Calculated properties

Task: estimate the DFT-r2SCAN result for a neutral germanium vacancy (4-fold site) in Ge3N8Si2Sn [C2/m] (28-atom supercell, elemental reference states).
Answer: E_f 7.63 eV

Task: estimate the SevenNet-0 (machine-learned potential) result for a neutral Ga-on-P antisite in Ca4GaP [P4/mmm] (24-atom cell, from the pure elements).
Answer: E_f 2.09 eV

Q: What does DFT-HSE06 give for neutral antisite aluminum on the antimony sublattice (site 5 of 7) in Al2Ga3In2Sb7 [Imm2] (28-atom supercell, elemental reference states) (remark: doubtful: it includes the strain energy of another functional's geometry)?
A: The E_f is 2.14 eV.

Task: estimate the r2SCAN+SOC result for a neutral calcium vacancy in Ca2Cu4GaSi3 [P-4m2] (30-atom supercell, elemental reference states).
Answer: E_f 3.80 eV